crystal & symmetry & system & method & remark & result \\
\hline
a-WO$_{3}$ & - & reaction W-O + H2 → W-H + H-O of one molecule with one W-O bond, at one 1.7 Å bond picked for a low product, with the attacked W bonded to 4 O, and the leaving O to 1 W, in the product & r2SCAN+rVV10 & a learned potential made the glass; other bonds change too; its cells are open ones, with large voids; reducing the cations instead may be far more favourable; the attacked bond doesn't fully break & distance from the attacked W to the leaving O 1.82 Å; distance from the attacked W to the molecule's attacking H 1.70 Å; distance from the molecule's attacking H to the transferred H 2.75 Å; distance from the leaving O to the transferred H 1.00 Å \\
freestanding (110)-oriented rutile GeO$_{2}$ (P42/mnm) film 6 cation layers thick & - & 2×1 cell, bare, doped with 2 N for O and 1 O vacancy per 36 Å² cell, dopants in the middle layers & r2SCAN+rVV10 & not checked against measurements & mean change on doping in the bond vectors of cation layer 1 (counted from the surface, mean of both faces) 0.01 Å; mean change on doping in the bond vectors of cation layer 2 (counted from the surface, mean of both faces) 0.03 Å; mean change on doping in the bond vectors of cation layer 3 (counted from the surface, mean of both faces) 0.24 Å \\
wurtzite GaN & No. 186 & oxygen–fluorine complex (O$_\text{N}$–F$_\text{i}$), charge 0, Cs symmetry, local vibrational mode: the 2nd highest of 5, mostly of atoms other than the defect's O and F & r2SCAN meta-GGA & may lie within the host's longitudinal optical band & share of the mode's kinetic energy (on an N 2.35 Å from the defect's F, the higher in share of 2 such) 0.38; share of the mode's kinetic energy (on an N 2.35 Å from the defect's F, the lower in share of 2 such) 0.34; share of the mode's kinetic energy (on the defect's F) 0.05 \\
cubic Si & No. 227 & Na on an interstitial site at the Shockley partial with a 90° angle between Burgers vector and dislocation line, Burgers vector 1/6⟨112⟩, line along ⟨110⟩, glide plane (111), core structure: glide set, with the double-period reconstruction, one defect per 15.4 Å of line & HSE06 on r2SCAN geometries & not checked against measurements & most stable charge state (at the core, Fermi level at mid-gap) 1 e; most stable charge state (in the bulk, Fermi level at mid-gap) 1 e \\
amorphous oxide of In and Zn in the atomic ratio 1:2 & - & Zn atom (bonded to 4 O; 2.63 Å from the defect) at an O vacancy holding two H (charge +2; as one H on metal and a hydroxyl; the missing O was bonded to 1 In and 3 Zn; nearest metals Zn at 1.9 Å, Zn at 2.0 Å, In at 2.2 Å, Zn at 2.2 Å and Zn at 2.8 Å) & HSE06 on r2SCAN geometries & such values missed their lab check; a learned potential made the glass; the sign means little, as η is near 1 & quadrupole coupling C_Q of ⁶⁷Zn -16.2 MHz \\
the reaction SiH3Cl* → SiH2Cl* + H* on Si-terminated C54-TiSi2(111) precovered with 4.4 CH3CH(CH3)O per nm² & - & 1.36 nm² cell & r2SCAN+rVV10//rev-vdW-DF2 & the same calculation in rev-vdW-DF2 missed its lab check on clean surfaces' barriers; the surface itself rearranges; the layer rearranges into a lower form than its reference; an adsorbed state may be short-lived; the layer has a lower arrangement that the search missed; counts from the reactant's rearranged layer; the top may be too high, as its layer is in a higher form than the reactant's; the search may have missed a lower arrangement of the layer & activation barrier from the adsorbed reactant 0.43 eV \\
O dangling bond (backed by one Si) with added H near the interface of SiO2 on Si0.5Ge0.5(001) strained to Si & - & 5.5 Å into the amorphous SiO2 from interface 1 & r2SCAN meta-GGA & one site in one model; a lower structure may be missing; the same calculation in HSE06 missed its lab check & binding energy (positive if bound) relative to a free H atom (Fermi level at the VBM of Si0.5Ge0.5) 4.47 eV; binding energy (positive if bound) relative to a free H atom (Fermi level at mid-gap of Si0.5Ge0.5) 4.26 eV; binding energy (positive if bound) relative to a free H atom (Fermi level at the CBM of Si0.5Ge0.5) 4.05 eV \\
bixbyite In$_{2}$O$_{3}$ & - & indium-site rhodium (RhIn), on the In site with 6 O neighbours at a mean 2.18 Å, net spin 2 μB at charge +2 and 1 μB at charge +1 & DD-r2SCAN + one-dimensional multiphonon theory with HSE06 coupling & the carrier changes its orbital on the way; the host also self-traps holes; from an extrapolated curve; the repulsion is overstated; such values missed their lab check badly, and real capture can be far faster & direct multiphonon capture cross-section at 300 K (hole capture at charge +1) 2.6e-21 cm² \\